First-principles data

- zincblende AlAs, O interstitial defect (O_{i}), neutral, 1e20 defects/cm³: r²SCAN + T-matrix and Boltzmann transport (remark: this method missed its lab check; rough, as an atom is too loosely held to be harmonic) κ_ph at room temperature for a 20 nm phonon-boundary scattering length 7.39 W/m·K, κ_ph at room temperature for a 100 nm phonon-boundary scattering length 16.2 W/m·K, κ_ph at room temperature for a 1000 nm phonon-boundary scattering length 30.2 W/m·K
- zincblende Ge0.5Si0.5, Zn-for-Ge substitution (Zn_{Ge}), ordered model, charge -2, no free-carrier scattering, 1e20 defects/cm³: HSE06 (partly with r²SCAN force constants) + T-matrix and Boltzmann transport (remark: the same calculation in r2SCAN missed its lab check on dopants that give free carriers; the real, disordered material conducts heat much less well) phonon thermal conductivity at room temperature with the defect's mass mismatch but unchanged force constants 130 W/m·K, κ_L (300 K, defect IFC perturbation only) 81.8 W/m·K
- beta-N4Si3 (space group P63/m, no. 176), P-for-N substitution (P_{N}), 6h N site, charge +1, 1 unpaired electron, no free-carrier scattering, 1e20 defects/cm³, averaged over directions: HSE06 (partly with r²SCAN force constants) + T-matrix and Boltzmann transport (remark: the same calculation in r2SCAN missed its lab check on dopants that give free carriers; the defect's scattering is probably a little low; leaves out scattering by the defect's spin or reorientation; this method makes the pure crystal's conductivity far too high) κ_ph at room temperature for a 20 nm phonon-boundary scattering length 18.0 W/m·K, κ_ph at room temperature for a 100 nm phonon-boundary scattering length 33.3 W/m·K, κ_ph at room temperature for a 1000 nm phonon-boundary scattering length 50.7 W/m·K
- ZnInGaO4 (space group R3m), W on Ga's site, ordered model, charge +3, no free-carrier scattering, 1e20 defects/cm³, averaged over directions: PBEsol (partly with r²SCAN force constants) + T-matrix and Boltzmann transport (remark: the same calculation in r2SCAN missed its lab check on dopants that give free carriers; the defect's scattering is probably a little low; the real, disordered material conducts heat much less well) κ_L (300 K, defect IFC perturbation only) 18.7 W/m·K
- C (space group Fd-3m, no. 227), Pt at a substitutional site (Pt_{C}), charge +2, no free-carrier scattering: PBEsol (partly with r²SCAN force constants) + T-matrix and Boltzmann transport (remark: the same calculation in r2SCAN missed its lab check on dopants that give free carriers; from a small supercell, whose images affect the defect strongly) lattice thermal conductivity (LTC) with 1 × 10^17 defects/cm^3 at room temperature 2280 W/m·K, κ_L at room temperature with 1 × 10¹⁸ defects/cm³ 2130 W/m·K, phonon contribution to the thermal conductivity at room temperature with 1 × 10¹⁹ defects per cm³ 1480 W/m·K, lattice heat conductivity for 1 × 10²⁰ defects per cubic centimetre at room temperature 480 W/m·K, κ_lat(300 K) at a defect concentration of 1×10²¹ cm⁻³ 91.2 W/m·K
- wurtzite GaN (space group P63mc), Ag on Ga's site, charge -2, no free-carrier scattering, 1e20 defects/cm³: PBEsol (partly with r²SCAN force constants) + T-matrix and Boltzmann transport (remark: the same calculation in r2SCAN missed its lab check on dopants that give free carriers; the defect's scattering is probably a little low) κ_L (⊥ c, 300 K) 88.9 W/m·K, κ_L ∥ c at room temperature 86.7 W/m·K
- zincblende GaP (space group F-43m, no. 216), Mg interstitial defect (Mg_{i}), charge +2, no free-carrier scattering, 1e20 defects/cm³: HSE06 (partly with r²SCAN force constants) + T-matrix and Boltzmann transport (remark: the same calculation in r2SCAN missed its lab check on dopants that give free carriers; the defect's scattering is probably a little low) κ_ph at room temperature for a 20 nm phonon-boundary scattering length 6.27 W/m·K, κ_ph at room temperature for a 100 nm phonon-boundary scattering length 14.1 W/m·K, κ_ph at room temperature for a 1000 nm phonon-boundary scattering length 33.5 W/m·K
- alpha-Al2O3 (space group R-3c), Ge on Al's site, charge -1, no free-carrier scattering, averaged over directions: r²SCAN + T-matrix and Boltzmann transport (remark: this method missed its lab check on dopants that give free carriers; the defect's scattering is probably a little low) lattice thermal conductivity (LTC) with 1 × 10^17 defects/cm^3 at room temperature 39.5 W/m·K, κ_L at room temperature with 1 × 10¹⁸ defects/cm³ 39.3 W/m·K, phonon contribution to the thermal conductivity at room temperature with 1 × 10¹⁹ defects per cm³ 37.4 W/m·K, lattice heat conductivity for 1 × 10²⁰ defects per cubic centimetre at room temperature 28.5 W/m·K, κ_lat(300 K) at a defect concentration of 1×10²¹ cm⁻³ 14.3 W/m·K
- 2H-AlN, Ta interstitial defect (Ta_{i}), charge +5, no free-carrier scattering, averaged over directions: r²SCAN + T-matrix and Boltzmann transport (remark: this method missed its lab check on dopants that give free carriers; the defect's scattering is probably a little low) lattice thermal conductivity (LTC) with 1 × 10^17 defects/cm^3 at room temperature 341 W/m·K, κ_L at room temperature with 1 × 10¹⁸ defects/cm³ 316 W/m·K, phonon contribution to the thermal conductivity at room temperature with 1 × 10¹⁹ defects per cm³ 212 W/m·K, lattice heat conductivity for 1 × 10²⁰ defects per cubic centimetre at room temperature 71.1 W/m·K
- 4H-CSi (space group P63mc, no. 186), Co-for-Si substitution (Co_{Si}), 4H polytype, hexagonal (h) Si site, charge +1, no free-carrier scattering, averaged over directions: PBEsol (partly with r²SCAN force constants) + T-matrix and Boltzmann transport (remark: the same calculation in r2SCAN missed its lab check on dopants that give free carriers; the defect's scattering is probably a little low; from a small supercell, whose images affect the defect strongly) lattice thermal conductivity (LTC) with 1 × 10^17 defects/cm^3 at room temperature 424 W/m·K, κ_L at room temperature with 1 × 10¹⁸ defects/cm³ 417 W/m·K, phonon contribution to the thermal conductivity at room temperature with 1 × 10¹⁹ defects per cm³ 364 W/m·K, lattice heat conductivity for 1 × 10²⁰ defects per cubic centimetre at room temperature 222 W/m·K, κ_lat(300 K) at a defect concentration of 1×10²¹ cm⁻³ 100 W/m·K
- c-Si, O at a substitutional site (O_{Si}), charge -1, 1 unpaired electron, O relaxed off the site, like an interstitial beside a vacancy, no free-carrier scattering: PBEsol (partly with r²SCAN force constants) + T-matrix and Boltzmann transport (remark: the same calculation in r2SCAN missed its lab check on dopants that give free carriers; leaves out scattering by the defect's spin or reorientation; rough, as it's largely extrapolated to long waves; from a small supercell, whose images affect the defect strongly; rough, as an atom is too loosely held to be harmonic; sensitive to a small gap between the defect's levels) κ_lat(300 K) at a defect concentration of 1×10²¹ cm⁻³ 15.3 W/m·K
- wurtzite OZn (space group P63mc, no. 186), vacancy on Zn's site, charge -2, no free-carrier scattering, averaged over directions: HSE06 (partly with r²SCAN force constants) + T-matrix and Boltzmann transport (remark: the same calculation in r2SCAN missed its lab check on dopants that give free carriers; the defect's scattering is probably a little low; a lower structure may have been missed; this charge state may not be the stable one; rough, as an atom is too loosely held to be harmonic) lattice thermal conductivity (LTC) with 1 × 10^17 defects/cm^3 at room temperature 54.0 W/m·K, κ_L at room temperature with 1 × 10¹⁸ defects/cm³ 53.1 W/m·K, phonon contribution to the thermal conductivity at room temperature with 1 × 10¹⁹ defects per cm³ 46.3 W/m·K, lattice heat conductivity for 1 × 10²⁰ defects per cubic centimetre at room temperature 25.9 W/m·K, κ_lat(300 K) at a defect concentration of 1×10²¹ cm⁻³ 8.62 W/m·K
- BN (space group F-43m, no. 216), Cl-for-N substitution (Cl_{N}), charge +1, 1 unpaired electron, no free-carrier scattering, 1e20 defects/cm³: PBEsol (partly with r²SCAN force constants) + T-matrix and Boltzmann transport (remark: the same calculation in r2SCAN missed its lab check on dopants that give free carriers; the defect's scattering is probably a little low; leaves out scattering by the defect's spin or reorientation; rough, as a distortion around the defect is nearly unstable; rough, as it relaxed to another structure than r2SCAN's; that move may be an artifact of one k-point) κ_L (300 K, defect IFC perturbation only) 416 W/m·K
- rutile GeO2 (space group P42/mnm), F on O's site, charge +1, no free-carrier scattering, 1e20 defects/cm³: r²SCAN + T-matrix and Boltzmann transport (remark: this method missed its lab check on dopants that give free carriers; the defect's scattering is probably a little low) κ_L (⊥ c, 300 K) 40.9 W/m·K, κ_L ∥ c at room temperature 64.5 W/m·K
- monoclinic O2Zr, Ga-for-Zr substitution (Ga_{Zr}), charge -1, no free-carrier scattering, 1e20 defects/cm³, axes a < b < c: r²SCAN + T-matrix and Boltzmann transport (remark: this method missed its lab check on dopants that give free carriers; the defect's scattering is probably a little low; the host's anharmonic force constants fit less well than usual) lattice thermal conductivity along the a axis at room temperature 9.25 W/m·K, κ_L along b at room temperature 10.6 W/m·K, phonon thermal conductivity normal to the (001) plane at room temperature 8.28 W/m·K
- zincblende BP (space group F-43m, no. 216), Sn-for-B substitution (Sn_{B}), charge +1, no free-carrier scattering: PBEsol (partly with r²SCAN force constants) + T-matrix and Boltzmann transport (remark: the same calculation in r2SCAN missed its lab check on dopants that give free carriers; from a small supercell, whose images affect the defect strongly) lattice thermal conductivity (LTC) with 1 × 10^17 defects/cm^3 at room temperature 488 W/m·K, κ_L at room temperature with 1 × 10¹⁸ defects/cm³ 448 W/m·K, phonon contribution to the thermal conductivity at room temperature with 1 × 10¹⁹ defects per cm³ 328 W/m·K, lattice heat conductivity for 1 × 10²⁰ defects per cubic centimetre at room temperature 141 W/m·K, κ_lat(300 K) at a defect concentration of 1×10²¹ cm⁻³ 40.0 W/m·K